Simulation summary

adsorbate-free m-ZrO₂(-111), etch step *OH + *OH → *O + H2O(g) (H2O forming from OH and a neighbouring OH; once the site has reacted with 2 HF), 1.33 nm² supercell by transition-state theory on r²SCAN+rVV10 (remark: not checked against measurements; the initial surface may have a lower form; the products lie above the transition state) => log10 k for crossing the barrier at 25 °C (k in s⁻¹) -11.4, log10 k for crossing the barrier at 250 °C (k in s⁻¹) -0.8, log10 k for crossing the barrier at 600 °C (k in s⁻¹) 4.9
RhSi [Pnma], Li on Rh's site by RPBE on r²SCAN geometries (remark: not checked against measurements) => solution energy of Li relative to bulk Li and bulk Rh 1.55 eV
decomposition of surface-bound Ir(CH₂CHCH₂)(CO)₃ to surface-bound Ir(CH₂CHCH)(CO)₃ and H on Ir(111) with 5.6 coadsorbed CO per nm², supercell area of 1.61 nm² by optB88-vdW//rev-vdW-DF2 (remark: the same calculation in rev-vdW-DF2 missed its lab check on clean surfaces' barriers; the barrier may be far too high, as the path may not begin at the reactant's lowest pose) => E_a,app (from the gas-phase reactant) -2.19 eV, transition-state destabilisation relative to the clean surface, both energies referenced to the gas (positive = less stable) 0.83 eV
dissociation of adsorbed CH₂C(C)NH₂ into adsorbed CHC(C)NH₂ and H on the Co/Si-terminated CoSi₂(110) surface by optB88-vdW//rev-vdW-DF2 (remark: not checked against measurements) => reaction energy for separately adsorbed reactants and products 0.09 eV